Computed values

third intermediate in the aqueous cleavage of the Ge-O bond of Ge(OH)2F-OSiH3 (a cluster model of SiGe's oxide) by F⁻, 3 further explicit waters, etchant at 1 mol/L, associative path; at this point: adduct
functional: B3LYP-D4/C-PCM
internuclear distance of the scissile Ge–O bond to the leaving group: 2.160 angstrom

Al-substituted polar orthorhombic Hf0.5Zr0.5O2 with Al on 12.5% of cation sites and 3.12% of the O sites vacant to compensate it, (111) film at 0% biaxial strain, one quasi-random Hf14Zr14Al4O62 cell, single domain, axis 1 the long one and 3 along the polarization as counted from fluorite
functional: DFT-PBEsol
remark: not checked against measurements; a more distorted form of the stress-free polar phase is lower; linear only in small strains
piezoelectric charge constant d33,f of a clamped film, perpendicular to the film plane: -3.67 pm/V

2H-MoS2 [P63/mmc], interstitial Mg, with the pure elements as reservoirs
functional: rev-vdW-DF2 with HSE06 band edges
remark: a lower state may be missing; not checked against measurements
formation energy with the Fermi level at midgap: -0.01 eV
defect charge state q (EF at midgap): 2 e

clean W(110) surface, reaction MoCp2H2 → C10H11Mo* + H* (by C-H scission; MoCp2H2 = bis(cyclopentadienyl)dihydridomolybdenum) at a full inhibitor layer of acetylacetone (enol) (bound by Hacac → C5H7O2* + ½ H2; 2.7 per nm²), 1.48 nm² cell, gas at 10 Pa
functional: transition-state theory on rev-vdW-DF2//r2SCAN+rVV10
remark: not checked against measurements; the inhibitors move aside, over an unknown barrier; with estimated vibrations
activation energy for reaction out of the adsorbed state from the Arrhenius equation at 250 °C: 2.50 eV
log10[k(250 °C)/s⁻¹] for the adsorbed precursor state reacting: -12.0
lg(k_rev/s⁻¹), T = 250 °C: 6.8
log10 of the reaction probability at 250 °C: -25.6

bare (100) face of TiN, bis(cyclopentadienyl)ruthenium adsorbed on a full inhibitor layer of 3-hexyne (bound by hexyne → C6H9* + ½ H2; 2.8 per nm²), less one molecule per cell,, 1.78 nm² cell
functional: r2SCAN+rVV10
remark: not checked against measurements
E_ads of the molecule (negative = bound): -0.93 eV

RuAl(110)/FE-Hf0.5Zr0.5O2(001) (Pca2_1)/RuAl(110) junction at zero bias (short circuit), 8 cation planes thick, ordered alloy, CsCl-type RuAl strained to fit the film, abrupt single-domain model, polarization counted from cubic fluorite, polarized from bottom to top, with one O moved from the film's outermost layer into the electrode at the top interface, one per 79 Å², neutral cell
functional: PBEsol with a finer k-mesh on r2SCAN+rVV10 geometries
remark: not checked against measurements; an unfinished lab check has two electrodes in the wrong order
energy change on moving that oxygen atom into the electrode: 2.27 eV

amorphous In-Ga-Zn oxide (In:Ga:Zn = 2:2:1), Ga atom (neighbours O at 1.88, 1.90, 1.97 and 2.12 Å; H at 1.66 Å; nearest metal Zn at 2.74 Å; 1.66 Å from the defect) at interstitial H (charge -1; as H on metal; nearest metals Ga at 1.7 Å, Zn at 1.8 Å, Zn at 2.7 Å, Ga at 3.0 Å and Ga at 3.1 Å)
functional: LAK on r2SCAN geometries
remark: such values missed their lab check; a learned potential made the glass; usually not the lowest form at this charge
⁷¹Ga QCC (C_Q): -23.1 MHz
quadrupolar asymmetry parameter ηQ: 0.83

tetragonal Mo2B [I4/mcm]
functional: r2SCAN+rVV10//rev-vdW-DF2
remark: not checked against measurements
heat of formation at 298 K from harmonic phonons: -0.347 eV atom⁻¹

Si(111), with one H on each top Si atom, etch step (*Si)SiCl3 → *SiCl + SiCl2(g) (SiCl2 leaving; once the site has reacted with 2 HCl), 1.15 nm² cell
functional: HSE06-D3(BJ)//r2SCAN+rVV10 with a ωB97M-V cluster correction
remark: r2SCAN+rVV10 missed its lab check on desorption
E_rxn to the isolated products: 1.65 eV
energy to desorb the gaseous product: 0.39 eV

V_O near the Al2O3/4H-SiC(0001) interface, 0.5 Å into the amorphous Al2O3 from interface 2, the C face, (000-1), of 4H-SiC against Al2O3, at a site bonded to 1 Al + 1 C
functional: DFT-r2SCAN
remark: one site in one model; includes a wider rearrangement of the stack; the carrier is trapped on other atoms nearby; not converged with the cell's size; the same calculation in HSE06 missed its lab check
effective correlation energy U_eff at charge state 0: 1.49 eV
effective correlation energy U_eff at charge state -1: -0.42 eV

RuAl (110) surface, no adsorbates, etch step CCl4(g) → CCl3 (on 1 Ru) + Cl (on 1 Ru), where the CCl3 is held only through its Cl, with no bond from its C to the surface (CCl4 breaking its C-Cl bond), 1.00 nm² cell
functional: RPBE//r2SCAN+rVV10
remark: not checked against measurements; a far lower form of the product probably exists; its electronic state is in doubt; r2SCAN+rVV10's magnetism here may be an artefact; the product is barely a minimum
barrier height for the reverse reaction: -0.02 eV

amorphous Ga-Zn oxide (Ga:Zn = 1:1), O atom (bonded to 2 Ga and 1 Zn; 3.30 Å from the defect) at an O vacancy holding two H (charge 0; as two H on metals; the missing O was bonded to 2 Ga and 1 Zn; nearest metals Ga at 1.8 Å, Zn at 1.9 Å, Ga at 2.2 Å, Zn at 3.2 Å and Ga at 3.2 Å)
functional: DFT-r2SCAN
remark: such values missed their lab check; a learned potential made the glass
C_Q(¹⁷O): 5.27 MHz
quadrupolar asymmetry parameter ηQ: 0.82

Ce-doped t-HfO2 (P42/nmc) at 12.5% of cation sites, with dopants filling successive neighbouring cation planes perpendicular to the polar-phase b axis, stress-free, Hf28Ce4O64 cell
functional: r2SCAN+rVV10
remark: not checked against measurements
Hill average of the bulk modulus, KH: 200 GPa
GH: 61 GPa

gas-phase reaction BH2(OH) → BH + H2O
functional: ωB97M(2)//PBE0-D3(BJ)
remark: not checked against measurements; the saddle lies below the separated products
Δ‡H at 298 K (one step): 479.0 kJ mol⁻¹

Ga replacing Hf near the interface of an amorphous HfO2 layer on amorphous InGaZn4O7, 3.8 Å into the amorphous HfO2 from interface 1, at a site bonded to 7 O
functional: DFT-HSE06
remark: one site in one model; its depth differs with its charge
total spin magnetisation in charge state -1: 0.00 μ_B
closest-neighbor bond length of the Ga atom, to O, charge state -1: 1.802 angstrom
IAO partial charge on Ga (charge state -1): 1.05 e

gas-phase dissociative ionization e⁻ + FeCp(SiH3)(CO) → Fe(SiH3)(CO)⁺ + Cp + 2 e⁻
functional: r2SCAN-D4//ωB97X-D3(BJ)
remark: not checked against measurements; a ground state's spin is unsure
thermochemical threshold Eth(0 K): 11.15 eV

t-phase Hf0.5Zr0.5O2 (P42/nmc) doped with 12.5% V (cation-site basis) and 6.25% N (anion-site basis), stress-free, one quasi-random Hf14Zr14V4O60N4 cell
functional: r2SCAN+rVV10
remark: not checked against measurements; the tetragonal cell is distorted, and is tetragonal only on average
direction-averaged optical permittivity: 5.31

W at the Σ13 (31-40)[0001] symmetric tilt grain boundary in hcp Ru, one solute atom per 0.83 nm²
functional: RPBE
remark: the same calculation in r2SCAN missed its lab check
E_seg,min (from a bulk Ru substitutional site, negative if bound): -0.30 eV

amorphous In-Ga-Zn oxide (In:Ga:Zn = 1:3:2), O vacancy (charge +1; the missing O was bonded to 2 Ga and 1 Zn; nearest metals Ga at 1.7 Å, Zn at 2.9 Å, Ga at 3.0 Å, Ga at 3.1 Å and Ga at 3.3 Å)
functional: LAK on r2SCAN geometries
remark: not checked against measurements; a learned potential made the glass; this form is never the stable one in HSE06
standard deviation of the full EPR spectrum due to In, Ga and H hyperfine splittings: 124.1 mT
standard deviation of the complete electron paramagnetic resonance line shape from hyperfine coupling to all indium, gallium and hydrogen nuclei but the single largest contributor: 23.3 mT
participation ratio (PR) of the spin density as a fraction of a roughly 170-atom cell: 0.024

gas-phase reaction CH3CHCH2 → CH2CH + CH3
functional: r2SCAN-D4//PBE0-D3(BJ)
remark: not checked against measurements
enthalpy change for the reaction at 298 K: 390.2 kJ mol⁻¹

the gas-phase ligand exchange WCl5 + SiH2Cl2 → WHCl4 + SiHCl3
functional: transition-state theory with Eckart tunneling on PBE0-D3(BJ)//ωB97X-D3(BJ)
remark: not checked against measurements; strong spin-orbit coupling is left out
log₁₀ of the second-order rate constant (cm³ molecule⁻¹ s⁻¹) in the infinite-pressure limit at 100 °C: -21.9
log₁₀ of the second-order rate constant (cm³ molecule⁻¹ s⁻¹) in the infinite-pressure limit at 200 °C: -20.5
log₁₀ of the second-order rate constant (cm³ molecule⁻¹ s⁻¹) in the infinite-pressure limit at 300 °C: -19.5
log₁₀ of the second-order rate constant (cm³ molecule⁻¹ s⁻¹) in the infinite-pressure limit at 400 °C: -18.8

TiO2(001) (anatase, hydroxylated, terminal OH at 4.7 nm⁻²), surface O atom (bonded to H and Ti, and to Ti of the adsorbate; donating an H bond to O; 0.2 Å below the adsorbate-free surface's top heavy atom) beside the adsorbed product of the step O-Ti(NMe2)3* + H2O → O-Ti(NMe2)2(OH)* + HNMe2 (earlier: Ti(NMe2)4 binds at O-H and loses NMe2 as HNMe2), coverage 0.78 per nm²
functional: PBEsol ΔSCF on r2SCAN+rVV10 geometries
remark: its lab check passed, but had no case like this; the real surface's full reconstruction is left out; the product may have lower forms
O 1s binding energy (referenced to the vacuum level of the adsorbate-free surface, calibrated to one measured line): 536.77 eV
O 1s core-level shift with respect to the substrate line: 1.09 eV

gas-phase dissociation Ta(NtBu)Br → Ta(NtBu) + Br
functional: B2GP-PLYP-D3(BJ)//ωB97X-D3(BJ)
remark: not checked against measurements; includes a large, rough spin-orbit shift; a ground state's spin is unsure
bond dissociation energy (BDE) at 0 K: 3.92 eV

alpha-quartz SiO2 [P3221], interstitial O next to interstitial O, charge 0, spin 1, about C1 symmetry, nucleus: O with 2 Si at 1.61 to 1.62 Å, 2.41 Å from the atom with the most spin
functional: r2SCAN on HSE06 geometries
¹⁷O quadrupole coupling constant: -5.76 MHz
net unpaired spin inside the atomic Voronoi polyhedron: 0.016 electrons